Computed values

TeO₂ (C2/c, no. 15) by r2SCAN+rVV10 -> single-crystal elastic constant C46 0.9 GPa
Y₄MgRu₂Cu (R-3m, no. 166) by r²SCAN -> average partial charge on yttrium by Bader partitioning 1.42 e, average partial charge on magnesium by Bader partitioning 1.08 e, average partial charge on ruthenium by Bader partitioning -2.78 e, average partial charge on copper by Bader partitioning -1.20 e
AgMn₃(BO₃)₄ (R32, no. 155) by r2SCAN+U -> magnetic moment per atom 0.50 μB/atom
KNb₂PS₁₀ (Pca2₁, no. 29) by r2SCAN+rVV10 -> ratio of bulk modulus to shear modulus 2.01, longitudinal sound velocity 3.61 km/s, shear-wave speed cs 1.98 km/s, Debye velocity 2.20 km/s, Debye characteristic temperature 230 K, amorphous limit of the lattice thermal conductivity 0.52 W/m-K
Ti₂RuS₄ (C2/m, no. 12) by r²SCAN (remark: metallic, and in good metals electrons carry most of the heat) -> ratio of bulk modulus to shear modulus 1.76, longitudinal sound velocity 6.63 km/s, shear-wave speed cs 3.77 km/s, Debye velocity 4.19 km/s, Debye characteristic temperature 492 K, amorphous limit of the lattice thermal conductivity 1.2 W/m-K
Mg₂NiI₆ (P-31m, no. 162) by HSE06 -> calculated minimum direct band gap 2.90 eV, calculated band gap with SOC 2.55 eV
La₂AsS (P4/mmm, no. 123) by r2SCAN+rVV10 -> plasma energy ħω_p 4.10 eV, root-mean-square Fermi velocity 6.90 ×10⁵ m/s, ρλ 20.6 ×10⁻¹⁶ Ω m², minimum plasma frequency 4.03 eV, ωp,max 4.24 eV, ρλ product along the best axis 20.0 ×10⁻¹⁶ Ω m²
ScPd₁₄Te (P4/mmm, no. 123) by r²SCAN -> Fermi-level DOS projected onto Sc 3d orbitals (per eV per Sc atom) 0.17, Fermi-level DOS projected onto Pd 4d orbitals (per eV per Pd atom) 0.90, Fermi-level DOS projected onto Te 5s orbitals (per eV per Te atom) 0.10, Fermi-level DOS projected onto Te 5p orbitals (per eV per Te atom) 0.37
C₁₀H₁₀O₁₂Zn₂ (P2₁/c, no. 14) by r2SCAN+rVV10 -> electron effective mass at 7° from the a axis 1.3 m0, electron mass parallel to the b-axis 3.8 m0, electron effective mass at 7° from the normal to the ab plane 8.5 m0
Y₁₀Ga₃Si₃ (P-62m, no. 189) by r²SCAN -> electric field gradient (EFG) Vzz at gallium nuclei 7.98 ×10²¹ V/m², ηQ(Ga) 0.01, absolute value of eQV_zz/h at the gallium nucleus 33.0 MHz, Ga NQR frequency ν_NQR (highest line) 16.5 MHz, electric field gradient (EFG) Vzz at silicon nuclei 3.37 ×10²¹ V/m², ηQ(Si) 0.23
Ba2Sr3In2 (C2/m) by r²SCAN -> plasma energy ħω_p 1.15 eV, root-mean-square Fermi velocity 2.31 ×10⁵ m/s, ρλ 95.7 ×10⁻¹⁶ Ω m², minimum plasma frequency 1.02 eV, ωp,max 1.23 eV, ρλ product along the best axis 83.3 ×10⁻¹⁶ Ω m²
ZnCo(PO₄)(OH) (P-1, no. 2) by r2SCAN+U -> absolute value of eQV_zz/h at the hydrogen nucleus 0.264 MHz, H NQR frequency ν_NQR (highest line) 0.201 MHz, electric field gradient (EFG) Vzz at phosphorus nuclei 1.30 ×10²¹ V/m², ηQ(P) 0.90
CaLaAuSi3 (Fmmm) by r²SCAN -> La 5d orbital occupancy per atom 2.3, normalized first moment of the occupied La 5d projected density of states about EF -2.47 eV, La 4f orbital occupancy per atom 0.1, normalized first moment of the occupied La 4f projected density of states about EF -2.41 eV, Au 5d orbital occupancy per atom 9.5, normalized first moment of the occupied Au 5d projected density of states about EF -5.75 eV
Na3InPa2Te6 (C2/m) by r2SCAN+rVV10 -> magnitude of the Pa spin magnetic moment with spin-orbit coupling 0.95 Bohr magnetons
SrPdIn (Pnma) by r²SCAN -> single-crystal elastic constant C44 36.3 GPa, single-crystal elastic constant C55 23.5 GPa, single-crystal elastic constant C66 23.4 GPa
TaSn₂ (I4/mcm, no. 140) by r²SCAN -> abs. cross section per particle volume (small sphere in water, 400–700 nm) 12 μm²/μm³, abs. cross section per particle volume (small sphere in water, 700–1350 nm) 6.1 μm²/μm³